{"compound": "Ru2TiSi", "space_group": "P4/mmm", "method": "r²SCAN", "average QTAIM charge of Ru [e]": -0.91, "average QTAIM charge of Ti [e]": 1.48, "average QTAIM charge of Si [e]": 0.35}
{"compound": "Nd2HfS5", "space_group": "Pnma", "method": "r²SCAN", "average QTAIM charge of Nd [e]": 1.96, "average QTAIM charge of Hf [e]": 2.26, "average QTAIM charge of S [e]": -1.24}
{"compound": "TbGa3", "space_group": "Pm-3m", "method": "r²SCAN", "average QTAIM charge of Tb [e]": 1.32, "average QTAIM charge of Ga [e]": -0.44}
{"compound": "C5H14Cl2N2O3Pt", "space_group": "P-1", "method": "r²SCAN+rVV10", "average QTAIM charge of N [e]": -0.58, "average QTAIM charge of H [e]": 0.25, "average QTAIM charge of Pt [e]": 0.67, "average QTAIM charge of C [e]": 0.17, "average QTAIM charge of O [e]": -0.92, "average QTAIM charge of Cl [e]": -0.52}
{"compound": "PbCd2ZnF8", "space_group": "P2/m", "method": "r²SCAN", "average QTAIM charge of Pb [e]": 1.63, "average QTAIM charge of Cd [e]": 1.51, "average QTAIM charge of Zn [e]": 1.53, "average QTAIM charge of F [e]": -0.77}
{"compound": "C9H12Cu2N8O3", "space_group": "P-1", "method": "r²SCAN+rVV10", "average QTAIM charge of Cu [e]": 1.21, "average QTAIM charge of C [e]": 1.10, "average QTAIM charge of O [e]": -1.20, "average QTAIM charge of N [e]": -1.36, "average QTAIM charge of H [e]": 0.18}
{"compound": "Ta2N", "space_group": "P-31m", "method": "r²SCAN", "average QTAIM charge of Ta [e]": 0.93, "average QTAIM charge of N [e]": -1.86}
{"compound": "YbPdSb", "space_group": "F-43m", "method": "r²SCAN", "average QTAIM charge of Yb [e]": 1.53, "average QTAIM charge of Pd [e]": -0.94, "average QTAIM charge of Sb [e]": -0.60}
{"compound": "Ti6Pd5Cu", "space_group": "Immm", "method": "r²SCAN", "average QTAIM charge of Ti [e]": 1.22, "average QTAIM charge of Pd [e]": -1.30, "average QTAIM charge of Cu [e]": -0.84}
{"compound": "CaLa2CoO6", "space_group": "P21/c", "method": "r²SCAN+U", "average QTAIM charge of Ca [e]": 1.52, "average QTAIM charge of La [e]": 2.14, "average QTAIM charge of Co [e]": 1.70, "average QTAIM charge of O [e]": -1.25}
{"compound": "Sc5MgRu6", "space_group": "Immm", "method": "r²SCAN", "average QTAIM charge of Sc [e]": 1.47, "average QTAIM charge of Mg [e]": 1.57, "average QTAIM charge of Ru [e]": -1.49}
{"compound": "C14H20BN", "space_group": "P21/m", "method": "r²SCAN+rVV10", "average QTAIM charge of C [e]": -0.03, "average QTAIM charge of H [e]": 0.00, "average QTAIM charge of B [e]": 2.01, "average QTAIM charge of N [e]": -1.47}
{"compound": "Ta6V3Fe3C2", "space_group": "Imm2", "method": "r²SCAN", "average QTAIM charge of Ta [e]": 0.94, "average QTAIM charge of V [e]": 0.42, "average QTAIM charge of Fe [e]": -0.89, "average QTAIM charge of C [e]": -2.12}
{"compound": "TaSiAs", "space_group": "P4/nmm", "method": "r²SCAN", "average QTAIM charge of Ta [e]": 1.27, "average QTAIM charge of Si [e]": -0.43, "average QTAIM charge of As [e]": -0.84}
{"compound": "ZrTa2B6", "space_group": "P6/mmm", "method": "r²SCAN", "average QTAIM charge of Zr [e]": 1.63, "average QTAIM charge of Ta [e]": 1.51, "average QTAIM charge of B [e]": -0.77}
{"compound": "Na2TlPbCl6", "space_group": "R3", "method": "r²SCAN+rVV10", "average QTAIM charge of Na [e]": 0.88, "average QTAIM charge of Tl [e]": 1.04, "average QTAIM charge of Pb [e]": 1.34, "average QTAIM charge of Cl [e]": -0.69}
{"compound": "KBr2F", "space_group": "P4/mmm", "method": "r²SCAN+rVV10", "average QTAIM charge of K [e]": 0.89, "average QTAIM charge of Br [e]": -0.06, "average QTAIM charge of F [e]": -0.77}
{"compound": "KHI", "space_group": "R3m", "method": "r²SCAN+rVV10", "average QTAIM charge of K [e]": 0.83, "average QTAIM charge of H [e]": -0.02, "average QTAIM charge of I [e]": -0.81}
{"compound": "TmCoC2", "space_group": "Amm2", "method": "r²SCAN", "average QTAIM charge of Tm [e]": 1.83, "average QTAIM charge of Co [e]": 0.13, "average QTAIM charge of C [e]": -0.98}
{"compound": "Nb3VMn2", "space_group": "P4/mmm", "method": "r²SCAN", "average QTAIM charge of Nb [e]": 0.43, "average QTAIM charge of V [e]": 0.19, "average QTAIM charge of Mn [e]": -0.74}
{"compound": "Cs3Tm2BiSe6", "space_group": "C2/m", "method": "r²SCAN+rVV10", "average QTAIM charge of Cs [e]": 0.77, "average QTAIM charge of Tm [e]": 1.92, "average QTAIM charge of Bi [e]": 1.20, "average QTAIM charge of Se [e]": -1.23}
{"compound": "SrCa2Rh6P6", "space_group": "Immm", "method": "r²SCAN", "average QTAIM charge of Sr [e]": 1.41, "average QTAIM charge of Ca [e]": 1.43, "average QTAIM charge of Rh [e]": -0.26, "average QTAIM charge of P [e]": -0.45}
{"compound": "YbMn4Cm3O12", "space_group": "Pm", "method": "r²SCAN+U", "average QTAIM charge of Yb [e]": 2.09, "average QTAIM charge of Mn [e]": 1.80, "⟨q_Bader⟩(Cm) [e]": 2.12, "average QTAIM charge of O [e]": -1.31}
{"compound": "Ti12NbSn3", "space_group": "Pmmm", "method": "r²SCAN", "average QTAIM charge of Ti [e]": 0.59, "average QTAIM charge of Nb [e]": -1.66, "average QTAIM charge of Sn [e]": -1.80}
{"compound": "Sc8CoAg2", "space_group": "Cm", "method": "r²SCAN", "average QTAIM charge of Sc [e]": 0.95, "average QTAIM charge of Co [e]": -3.02, "average QTAIM charge of Ag [e]": -2.30}
{"compound": "KPu2SnCl8", "space_group": "P2/m", "method": "r²SCAN+U", "average QTAIM charge of K [e]": 0.86, "average QTAIM charge of Pu [e]": 1.86, "average QTAIM charge of Sn [e]": 1.38, "average QTAIM charge of Cl [e]": -0.75}
{"compound": "A-site-ordered perovskite NdCu3Fe4O12", "method": "r²SCAN+U", "average QTAIM charge of Nd [e]": 2.21, "average QTAIM charge of Cu [e]": 1.28, "average QTAIM charge of Fe [e]": 1.93, "average QTAIM charge of O [e]": -1.15}
{"compound": "C20H15NO", "space_group": "P-1", "method": "r²SCAN+rVV10", "average QTAIM charge of C [e]": 0.08, "average QTAIM charge of H [e]": 0.06, "average QTAIM charge of O [e]": -1.22, "average QTAIM charge of N [e]": -1.37}
{"compound": "BaZr4(AsO4)6", "space_group": "R-3", "method": "r²SCAN", "average QTAIM charge of Ba [e]": 1.71, "average QTAIM charge of Zr [e]": 2.79, "average QTAIM charge of As [e]": 2.92, "average QTAIM charge of O [e]": -1.27}
{"compound": "TlHgUCl6", "space_group": "P-31c", "method": "r²SCAN+rVV10", "average QTAIM charge of Tl [e]": 0.81, "average QTAIM charge of Hg [e]": 0.13, "average QTAIM charge of U [e]": 2.47, "average QTAIM charge of Cl [e]": -0.57}
{"compound": "ZrIrPtZn", "space_group": "I-4m2", "method": "r²SCAN", "average QTAIM charge of Zr [e]": 1.82, "average QTAIM charge of Ir [e]": -1.10, "average QTAIM charge of Pt [e]": -1.09, "average QTAIM charge of Zn [e]": 0.37}
{"compound": "Sc2TiNi4Ge4", "space_group": "Immm", "method": "r²SCAN", "average QTAIM charge of Sc [e]": 1.57, "average QTAIM charge of Ti [e]": 1.40, "average QTAIM charge of Ni [e]": -0.40, "average QTAIM charge of Ge [e]": -0.73}